Calculated properties

TiPdGeSi [Pmn21] by DFT-PBEsol -> DOS near E_F (about ±0.2 eV) 0.481 states/eV per atom, G_H 53.38 GPa, Young's modulus E in the Hill approximation 142.0 GPa, ν_VRH 0.330, longitudinal wave velocity of the polycrystalline aggregate 5.582 km s⁻¹, polycrystalline transverse sound velocity 2.810 km s⁻¹
Ga3BP4 [P-4m2] by GFN1-xTB (tight binding) -> elastic constant C44 51.66 GPa, ν_VRH 0.282, hardness (Vickers, empirical estimate) 6.509 GPa, longitudinal wave velocity of the polycrystalline aggregate 6.271 km s⁻¹, polycrystalline transverse sound velocity 3.457 km s⁻¹, Θ_D (elastic) 424.1 K
ScAg2Ga2 [I4/mmm], on the lattice of YAg2Ga2 by DFT-PBEsol -> min. optical phonon freq. at Γ (imag. as negative) 56.03 cm-1
TaAg2 [Cmcm] by r²SCAN+SOC -> mean atomic volume 17.2 Å^3/atom
GaAl5Sb6 [Pmm2] by PET-OMAD-S (machine-learned potential) -> Θ_D (elastic) 272.8 K
Y3IrZn2 [P4/mmm] by MACE-MPA-0 (machine-learned potential) (remark: without LO-TO splitting) -> maximum zone-center phonon frequency (no LO-TO splitting) 165 cm-1
Hf2MoPt [Fm-3m] by DFT-PBEsol -> electrical resistivity at 300 K 11.0 uOhm cm
ZrCoAs [F-43m] by DFT (LDA) -> theoretical band-gap energy 1.25 eV